[r²SCAN] Cs2InBiI6 (space group R-3) (remark: without LO-TO splitting): highest phonon wavenumber at q = 0 (without LO–TO splitting) = 111 cm-1
[GGA-PBEsol] KAuI2 (space group P63/mmc) (remark: without LO-TO splitting): highest phonon wavenumber at q = 0 (without LO–TO splitting) = 212 cm-1